Relaxed structures from a DFT study of a free-standing (011) film of 5 cation layers cut from polar orthorhombic (Pmn21) HfO2; indexed on a 3.4 × 5.1 × 3.8 Å cell, with 2 × (O replaced by 2 F) on each face per 43 Å² cell, faces named by its polarization as cut

They can include metastable forms, forms that only their symmetry keeps from distorting, and reference structures, such as a clean host or a free molecule. Many lattices were held, and may come from another functional. Learned potentials proposed many of the starting structures, and made any amorphous part.

A film (8 F, 20 Hf and 36 O atoms), relaxed in r2SCAN+rVV10:
64
Lattice="6.8114 0 0 3.4057 6.3776 0 0 0 30.5" pbc="T T F"
F 1.684 1.97 7.005
F 5.104 2.002 7.046
F 5.102 4.386 8.024
F 8.498 4.394 8.012
O 3.402 0.248 8.359
O 6.791 0.248 8.353
Hf 1.693 1.368 8.782
Hf 5.096 1.37 8.816
Hf 3.392 4.754 9.185
Hf 6.803 4.752 9.192
O 3.371 2.68 9.295
O 6.822 2.669 9.33
O 5.095 5.783 10.044
O 8.505 5.774 10.057
O 5.083 1.761 11.206
O 1.708 1.704 11.264
O 3.399 4.382 11.266
O 6.796 4.392 11.265
Hf 6.8 2.449 12.052
Hf 3.397 2.465 12.066
Hf 8.507 5.549 12.091
Hf 5.092 5.603 12.081
O 6.775 0.255 12.557
O 3.418 0.216 12.662
O 5.101 3.719 12.99
O 8.502 3.707 13.017
O 3.402 2.229 14.152
O 6.8 2.222 14.16
O 8.544 5.829 14.438
O 5.057 5.877 14.371
Hf 3.393 0.339 15.022
Hf 5.098 3.474 15.009
Hf 6.803 0.379 15.107
Hf 8.501 3.517 15.086
O 6.762 4.453 15.582
O 3.431 4.332 15.752
O 1.703 1.603 15.942
O 5.108 1.625 15.97
O 3.417 0.115 17.149
O 6.835 0.077 17.15
O 8.407 3.788 17.425
O 5.19 3.699 17.596
Hf 1.683 1.301 17.97
Hf 5.051 1.423 18.03
Hf 3.387 4.519 18.178
Hf 6.798 4.72 18.168
O 3.32 2.359 18.4
O 6.836 2.135 18.813
O 8.584 5.876 18.955
O 5.15 5.968 19.102
O 6.913 4.384 20.228
O 4.868 1.618 20.294
O 3.457 4.311 20.321
F 1.85 2.05 20.52
Hf 6.623 2.384 20.864
Hf 8.518 5.759 20.965
Hf 5.14 5.439 21.34
O 6.847 0.397 21.387
O 3.402 0.232 21.668
Hf 3.514 2.509 21.652
O 5.318 3.419 22.005
F 8.638 4.044 22.182
F 4.73 5.603 23.197
F 3.232 2.235 23.495

A film (8 F, 20 Hf and 36 O atoms), relaxed in r2SCAN+rVV10:
64
Lattice="6.8114 0 0 3.4057 6.3776 0 0 0 30.6" pbc="T T F"
F 5.511 1.766 6.991
F 1.151 0 7.798
F 8.901 4.95 7.869
F 5.096 4.03 8.243
O 3.694 0.571 8.567
O 7.301 2.862 8.676
Hf 5.244 1.925 8.881
Hf 7.025 4.923 8.877
Hf 1.768 1.394 9.199
Hf 3.521 5.014 9.389
O 3.302 2.86 9.605
O 6.506 0.564 9.693
O 5.46 5.713 10.044
O 8.3 4.867 10.345
O 5.504 2.732 10.9
O 1.588 1.746 11.275
O 3.686 4.808 11.531
O 3.801 0.647 11.842
Hf 3.567 2.677 11.811
Hf 5.24 6.151 12.135
Hf 8.542 5.545 12.29
Hf 6.803 2.67 12.464
O 6.582 4.687 12.573
O 6.648 0.547 12.834
O 1.994 3.54 13.031
O 4.844 2.702 13.409
O 2.041 0.364 14.07
O 8.306 5.859 14.436
O 7.049 2.513 14.646
Hf 6.87 0.394 14.975
O 3.714 4.745 14.956
Hf 8.569 3.868 15.219
Hf 5.055 3.267 15.381
Hf 3.348 0.364 15.625
O 3.099 2.39 15.644
O 6.575 4.623 15.954
O 5.318 1.277 16.164
O 1.367 0.394 16.53
O 8.78 4.434 17.191
O 4.819 3.596 17.569
O 3.57 0.211 17.766
O 7.042 2.449 18.027
Hf 6.821 4.466 18.136
Hf 5.082 1.591 18.31
Hf 1.573 0.985 18.465
O 6.418 0.112 18.758
Hf 3.245 4.459 18.789
O 3.127 2.328 19.069
O 5.225 5.39 19.325
O 8.12 4.404 19.701
O 5.325 2.27 20.254
O 1.353 1.424 20.556
O 3.714 0.195 20.906
O 3.511 4.277 20.995
Hf 3.293 2.123 21.211
Hf 5.045 5.743 21.401
Hf 6.6 2.213 21.723
Hf 8.38 5.211 21.72
O 6.324 4.275 21.924
O 6.525 0.188 22.033
F 1.717 3.107 22.357
F 4.723 2.186 22.731
F 2.257 0.759 22.801
F 8.113 5.372 23.609

A film (8 F, 20 Hf and 36 O atoms), relaxed in r2SCAN+rVV10:
64
Lattice="6.8114 0 0 3.4057 6.3776 0 0 0 31.1" pbc="T T F"
F 5.388 1.622 6.998
F 2.904 1.352 8.088
F 7.438 5.622 8.185
O 6.879 0.144 8.598
Hf 5.03 1.224 8.81
O 4.868 3.604 8.807
O 8.561 3.437 9.184
Hf 3.324 4.702 9.494
Hf 1.501 1.363 9.559
Hf 6.683 4.279 9.559
O 6.49 2.202 9.965
F 3.574 1.716 10.332
O 5.257 5.778 10.293
O 8.51 5.887 10.402
O 3.481 4.193 11.487
O 6.81 4.236 11.608
O 1.594 1.665 11.683
O 5.135 1.458 12.25
Hf 5.087 5.444 12.375
Hf 8.47 5.681 12.425
Hf 3.369 2.351 12.566
Hf 6.789 2.432 12.628
O 3.26 0.121 12.97
O 3.493 6.356 13.155
O 8.546 3.712 13.396
O 5.104 3.718 13.476
O 3.377 2.157 14.619
O 6.837 2.171 14.647
O 8.441 5.888 14.843
O 5.165 5.767 15.069
Hf 8.523 3.446 15.434
Hf 6.801 0.254 15.532
Hf 5.122 3.544 15.569
Hf 3.4 0.35 15.667
O 3.351 4.407 16.032
O 6.887 4.289 16.257
O 1.733 1.64 16.482
O 5.084 1.627 16.454
O 6.818 0.08 17.624
O 3.376 0.086 17.705
O 5.024 3.821 17.945
O 8.662 3.676 18.13
Hf 1.741 1.447 18.534
Hf 5.133 1.365 18.474
Hf 6.858 4.495 18.676
Hf 3.429 4.73 18.725
O 6.787 2.34 18.851
O 3.516 2.133 19.418
O 8.517 5.938 19.493
O 5.035 5.982 19.614
O 6.817 4.288 20.699
F 1.536 2.081 20.768
O 3.259 4.397 20.807
O 5.431 1.596 21.135
Hf 3.609 2.435 21.542
Hf 8.645 5.895 21.542
Hf 5.192 5.472 21.606
O 3.36 0.36 21.916
O 0.242 0.194 22.293
Hf 6.892 2.574 22.29
O 5.042 3.654 22.502
F 7.89 4.553 22.915
F 2.205 2.445 23.012
F 6.533 2.175 24.102

A film (8 F, 20 Hf and 36 O atoms), relaxed in r2SCAN+rVV10:
64
Lattice="6.8114 0 0 3.4057 6.3776 0 0 0 30.9" pbc="T T F"
F 5.087 1.361 7.004
F 1.719 1.302 7.217
F 3.339 6.12 8.255
F 6.872 6.104 8.264
O 5.089 3.577 8.567
O 8.511 3.53 8.678
Hf 5.097 1.212 8.881
Hf 1.694 1.272 9.104
Hf 3.404 4.334 9.343
Hf 6.787 4.314 9.332
O 3.458 2.006 9.749
O 6.741 2.028 9.702
O 5.094 5.749 10.09
O 8.524 5.774 10.132
O 6.786 4.167 11.339
O 3.42 4.16 11.351
O 1.67 1.528 11.619
O 5.129 1.45 11.815
Hf 5.1 5.499 12.157
Hf 8.511 5.585 12.186
Hf 3.394 2.298 12.357
Hf 6.813 2.35 12.387
O 3.357 0.02 12.789
O 3.444 6.343 12.922
O 5.12 3.691 13.225
O 8.498 3.691 13.189
O 3.384 2.119 14.388
O 6.821 2.124 14.415
O 8.463 5.821 14.697
O 5.156 5.762 14.794
Hf 8.514 3.442 15.232
Hf 6.809 0.231 15.34
Hf 5.119 3.497 15.288
Hf 3.401 0.305 15.449
O 3.379 4.357 15.822
O 6.849 4.255 16.027
O 5.073 1.61 16.234
O 1.73 1.614 16.259
O 6.816 0.055 17.411
O 3.368 0.052 17.483
O 5.016 3.766 17.795
O 8.649 3.666 17.889
Hf 1.739 1.415 18.317
Hf 5.125 1.369 18.256
Hf 6.845 4.47 18.473
Hf 3.417 4.706 18.517
O 6.796 2.307 18.65
O 3.495 2.097 19.211
O 8.512 5.931 19.278
O 5.028 5.963 19.4
O 6.815 4.275 20.49
F 1.528 2.065 20.571
O 3.247 4.376 20.593
O 5.418 1.584 20.93
Hf 3.596 2.417 21.338
Hf 8.631 5.88 21.325
Hf 5.18 5.458 21.395
O 3.349 0.342 21.709
O 0.23 0.176 22.08
Hf 6.882 2.558 22.084
O 5.033 3.642 22.293
F 7.886 4.533 22.701
F 2.201 2.424 22.815
F 6.523 2.158 23.896

A film (8 F, 20 Hf and 36 O atoms), relaxed in r2SCAN+rVV10:
64
Lattice="6.8114 0 0 3.4057 6.3776 0 0 0 30.5" pbc="T T F"
F 1.702 1.31 7.001
F 5.108 1.31 7.001
F 3.404 6.102 8.172
F 6.81 6.102 8.172
O 5.107 3.533 8.522
O 8.512 3.533 8.522
Hf 1.701 1.218 8.882
Hf 5.107 1.218 8.881
Hf 3.404 4.3 9.246
Hf 6.809 4.3 9.246
O 3.404 1.996 9.619
O 6.81 1.996 9.619
O 5.107 5.743 10.011
O 8.513 5.743 10.011
O 3.404 4.143 11.251
O 6.81 4.143 11.251
O 1.701 1.471 11.629
O 5.107 1.471 11.629
Hf 5.107 5.537 12.069
Hf 8.513 5.536 12.069
Hf 3.404 2.304 12.293
Hf 6.81 2.304 12.293
O 3.404 6.354 12.761
O 6.81 6.354 12.761
O 5.107 3.685 13.117
O 8.513 3.685 13.117
O 3.404 2.108 14.322
O 6.81 2.108 14.322
O 5.106 5.796 14.669
O 8.512 5.796 14.669
Hf 5.106 3.473 15.162
Hf 8.512 3.473 15.162
Hf 3.403 0.255 15.336
Hf 6.809 0.255 15.336
O 3.404 4.311 15.828
O 6.809 4.311 15.828
O 1.701 1.62 16.176
O 5.107 1.62 16.176
O 3.404 0.043 17.381
O 6.81 0.043 17.381
O 5.107 3.752 17.737
O 8.512 3.753 17.737
Hf 1.701 1.424 18.206
Hf 5.107 1.424 18.206
Hf 3.404 4.569 18.43
Hf 6.81 4.57 18.43
O 3.404 2.258 18.869
O 6.81 2.258 18.87
O 5.107 5.964 19.248
O 8.513 5.964 19.248
O 3.405 4.363 20.488
O 6.81 4.363 20.488
O 1.702 1.733 20.88
O 5.107 1.733 20.88
Hf 5.107 5.807 21.254
Hf 8.513 5.807 21.254
Hf 3.405 2.511 21.619
Hf 6.81 2.511 21.618
O 3.404 0.196 21.977
O 6.81 0.196 21.977
F 5.107 4.005 22.327
F 8.513 4.005 22.327
F 3.405 2.419 23.499
F 6.811 2.419 23.499

A film (8 F, 20 Hf and 36 O atoms), relaxed in r2SCAN+rVV10:
64
Lattice="6.8114 0 0 3.4057 6.3776 0 0 0 31" pbc="T T F"
F 5.403 1.63 7.014
F 2.921 1.363 8.105
F 7.439 5.626 8.187
O 0.084 0.155 8.617
Hf 5.045 1.237 8.827
O 4.886 3.615 8.825
O 8.579 3.448 9.203
Hf 3.345 4.713 9.51
Hf 1.518 1.372 9.577
Hf 6.703 4.297 9.576
O 6.51 2.215 9.981
F 3.587 1.742 10.347
O 5.268 5.79 10.322
O 8.504 5.897 10.394
O 3.47 4.224 11.508
O 6.831 4.251 11.626
O 1.612 1.664 11.707
O 5.154 1.467 12.245
Hf 5.102 5.476 12.417
Hf 8.489 5.676 12.41
Hf 3.392 2.364 12.58
Hf 6.807 2.443 12.635
O 3.299 0.133 12.975
O 3.482 6.364 13.171
O 8.554 3.722 13.43
O 5.102 3.712 13.456
O 3.407 2.162 14.633
O 6.83 2.181 14.656
O 8.456 5.846 14.908
O 5.19 5.808 15
Hf 6.829 0.251 15.538
Hf 5.117 3.475 15.521
Hf 8.516 3.512 15.488
Hf 3.426 0.354 15.676
O 3.415 4.411 16.011
O 6.81 4.291 16.265
O 1.726 1.626 16.435
O 5.091 1.64 16.512
O 6.835 0.051 17.641
O 3.422 0.087 17.72
O 8.624 3.821 17.947
O 5.002 3.735 18.075
Hf 1.67 1.345 18.425
Hf 5.067 1.47 18.619
Hf 6.837 4.491 18.66
Hf 3.402 4.699 18.739
O 6.851 2.345 18.83
O 3.25 2.204 19.353
O 5.106 5.959 19.569
O 8.552 5.957 19.569
O 6.999 4.2 20.71
O 5.201 1.983 20.763
O 3.487 4.427 20.843
O 1.419 1.698 21.249
Hf 3.328 2.402 21.479
Hf 8.398 5.579 21.543
Hf 4.899 5.973 21.583
O 3.394 0.324 21.961
Hf 6.579 2.56 22.156
O 6.538 0.227 22.333
F 8.657 3.836 22.658
F 5.65 4.505 22.801
F 4.502 2.442 23.104
F 7.064 2.31 23.986
